compound	space group	system	theory	calculated bandgap energy [eV]	measured
Si2P4O3F2	C2, no. 5	-	HSE06	1.7	-
YP12I3	P21/m, no. 11	-	HSE06	0.5	-
NbSeCl	R3m, no. 160	-	HSE06	1.1	-
NbSbO4	Pnna, no. 52	-	HSE06	3.6	NbSbO4 (Pna21): band gap 3.12 eV (powder)
Mn3Ge2Te5	P-3m1, no. 164	-	HSE06	0.7	-
CaMgPd	Pnma, no. 62	-	r2SCAN	0.0	-
germanium telluride	Pmc21, no. 26	start: r²SCAN	GW (G₀W₀@r2SCAN)	0.6	GeTe (R3m): optical gap 0.5 eV
WSeBr4	I4, no. 79	-	r2SCAN+D4	1.5	-